Calculated properties

Formula & Symmetry & System & Method & Density of states N(E) averaged over approximately E$_F$ ± 0.2 eV [states/eV per atom] \\
\hline
Al$_6$AgTi & P4/mmm, tetragonal & at the lattice parameters of TiCuAl$_6$ & optB88-vdW & 0.555 \\